Computed values

When an In atom (bonded to 6 O at 2.07 to 2.61 Å) in amorphous In-Ga-Zn oxide (In:Ga:Zn = 2:2:1) (defect-free, quenched sample 8) is calculated with r2SCAN meta-GGA (remark: such values missed their lab check, which had only other elements; a learned potential made the glass), the ¹¹⁵In NQCC (C_Q) is -143 MHz and the quadrupole asymmetry parameter η is 0.69.
We ran r2SCAN meta-GGA on an In atom (bonded to 6 O; 3.06 Å from the defect) at interstitial H (charge -1; as H on metal; nearest metals Ga at 1.7 Å, In at 2.3 Å, Ga at 2.5 Å, In at 2.8 Å and In at 3.1 Å) in amorphous oxide of In and Ga in the atomic ratio 1:5 (remark: such values missed their lab check, which had only other elements; a learned potential made the glass; usually not the lowest form at this charge) and found that its ¹¹⁵In NQCC (C_Q) is -156 MHz and its quadrupole asymmetry parameter η is 0.87.
We ran LAK on r2SCAN geometries on an In atom (bonded to 6 O at 2.13 to 2.33 Å) in amorphous In-Ga-Zn oxide (In:Ga:Zn = 3:2:1) (defect-free, quenched sample 2) (remark: such values missed their lab check, which had only other elements; a learned potential made the glass) and found that its ¹¹⁵In NQCC (C_Q) is 177 MHz.
We ran LAK on r2SCAN geometries on an In atom (bonded to 6 O; 2.91 Å from the defect) at interstitial H (charge +1; as a hydroxyl; nearest metals In at 2.5 Å, In at 2.6 Å, In at 2.8 Å, In at 2.9 Å and In at 2.9 Å) in amorphous oxide of In and Ga in the atomic ratio 3:1 (remark: such values missed their lab check, which had only other elements; a learned potential made the glass) and found that its ¹¹⁵In NQCC (C_Q) is 138 MHz.
We ran HSE06 on r2SCAN geometries on an In atom (with a share of the trapped electrons; neighbours O at 2.13, 2.22 and 2.32 Å; nearest metal Zn at 2.65 Å; 1.7 Å from the defect) at an O vacancy (charge 0; the missing O was bonded to 1 In and 2 Zn; nearest metals In at 1.7 Å, Zn at 1.7 Å, Zn at 2.9 Å, Ga at 3.1 Å and Ga at 3.3 Å) in amorphous InGaZnO4 of low density (5.24 g/cm³) (remark: such values missed their lab check, which had only other elements; a learned potential made the glass; the sign means little, as η is near 1) and found that its ¹¹⁵In NQCC (C_Q) is -460 MHz and its quadrupole asymmetry parameter η is 0.93.
When an In atom (bonded to 6 O; 3.20 Å from the defect) at an O vacancy holding one H (charge +1; as H on metal; the missing O was bonded to 2 In, 1 Ga and 1 Zn; nearest metals Ga at 2.0 Å, In at 2.3 Å, In at 2.5 Å, Zn at 2.5 Å and In at 3.4 Å) in amorphous In-Ga-Zn oxide (In:Ga:Zn = 5:1:3) is calculated with LAK on r2SCAN geometries (remark: such values missed their lab check, which had only other elements; a learned potential made the glass; the sign means little, as η is near 1), the ¹¹⁵In NQCC (C_Q) is -90 MHz.
We ran LAK on r2SCAN geometries on an In atom (bonded to 6 O at 2.07 to 2.40 Å) in amorphous multicomponent oxide with In, Ga and Zn cations in a mole ratio of 2:1:1 (quenched structure 1, no defects) (remark: such values missed their lab check, which had only other elements; a learned potential made the glass) and found that its ¹¹⁵In NQCC (C_Q) is 261 MHz.
We ran r2SCAN meta-GGA on an In atom (bonded to 6 O; 3.47 Å from the defect) at an O vacancy (charge +2; the missing O was bonded to 1 In and 3 Zn; nearest metals Zn at 1.8 Å, Zn at 2.4 Å, Zn at 2.5 Å, Zn at 2.9 Å and In at 3.2 Å) in amorphous multicomponent oxide with In, Ga and Zn cations in a mole ratio of 5:1:6 (remark: such values missed their lab check, which had only other elements; a learned potential made the glass) and found that its ¹¹⁵In NQCC (C_Q) is 159 MHz and its quadrupole asymmetry parameter η is 0.58.
We ran LAK on r2SCAN geometries on an In atom (bonded to 5 O; to 6 O without the defect; 2.77 Å from the defect) at an O vacancy holding two H (charge +2; as one H on metal and a hydroxyl; the missing O was bonded to 3 In and 1 Zn; nearest metals In at 2.0 Å, Zn at 2.1 Å, In at 2.3 Å, In at 2.7 Å and Ga at 3.1 Å) in amorphous In-Ga-Zn oxide (In:Ga:Zn = 4:2:3) (remark: such values missed their lab check, which had only other elements; a learned potential made the glass) and found that its ¹¹⁵In NQCC (C_Q) is 214 MHz.
When an In atom (bonded to 5 O; 2.73 Å from the defect) at interstitial H (charge +1; as a hydroxyl; nearest metals Zn at 2.4 Å, In at 2.5 Å, Zn at 2.6 Å, In at 2.6 Å and In at 2.7 Å) in amorphous In-Zn oxide (In:Zn = 1:1) is calculated with LAK on r2SCAN geometries (remark: such values missed their lab check, which had only other elements; a learned potential made the glass), the ¹¹⁵In NQCC (C_Q) is 177 MHz.
We ran HSE06 on r2SCAN geometries on an In atom (bonded to 6 O; 2.68 Å from the defect) at interstitial H (charge +1; as a hydroxyl; nearest metals Zn at 2.4 Å, In at 2.6 Å, Ga at 2.6 Å, In at 2.7 Å and In at 2.8 Å) in amorphous multicomponent oxide with In, Ga and Zn cations in a mole ratio of 10:1:1 (remark: such values missed their lab check, which had only other elements; a learned potential made the glass) and found that its ¹¹⁵In NQCC (C_Q) is 167 MHz.
We ran LAK on r2SCAN geometries on an In atom (bonded to 5 O at 2.07 to 2.21 Å) in amorphous multicomponent oxide with In, Ga and Zn cations in a mole ratio of 1:1:4 (quenched structure 2, no defects) (remark: such values missed their lab check, which had only other elements; a learned potential made the glass) and found that its ¹¹⁵In NQCC (C_Q) is -220 MHz.
When an In atom (bonded to 6 O at 2.04 to 2.38 Å) in amorphous multicomponent oxide with In, Ga and Zn cations in a mole ratio of 1:2:1 (quenched structure 3, no defects) is calculated with r2SCAN with semicore states (remark: such values missed their lab check, which had only other elements; a learned potential made the glass), the ¹¹⁵In NQCC (C_Q) is -360 MHz.
We ran HSE06 on r2SCAN geometries on an In atom (bonded to 6 O; 3.24 Å from the defect) at an O vacancy holding one H (charge +1; as H on metal; the missing O was bonded to 3 In; nearest metals In at 2.0 Å, In at 2.1 Å, In at 2.2 Å, In at 3.2 Å and Ga at 3.6 Å) in amorphous multicomponent oxide with In, Ga and Zn cations in a mole ratio of 3:1:1 (remark: such values missed their lab check, which had only other elements; a learned potential made the glass) and found that its ¹¹⁵In NQCC (C_Q) is 220 MHz.
We ran LAK on r2SCAN geometries on an In atom (bonded to 6 O at 2.08 to 2.27 Å) in amorphous oxide of In and Zn in the atomic ratio 2:1 (quenched structure 1, no defects) (remark: such values missed their lab check, which had only other elements; a learned potential made the glass) and found that its ¹¹⁵In NQCC (C_Q) is 112 MHz.
We ran r2SCAN with semicore states on an In atom (bonded to 5 O at 2.08 to 2.17 Å) (the lower in coupling of 2 such) in amorphous multicomponent oxide with In, Ga and Zn cations in a mole ratio of 4:1:1 (quenched structure 2, no defects) (remark: such values missed their lab check, which had only other elements; a learned potential made the glass; the sign means little, as η is near 1) and found that its ¹¹⁵In NQCC (C_Q) is 104 MHz.